{"formula": "GdCm(PO4)2", "sg": "I-4m2", "xc": "DFT (r2SCAN)", "site-resolved magnetic moment (Gd) [Bohr magnetons]": 6.89, "Cm magnetic moment [Bohr magnetons]": -6.46}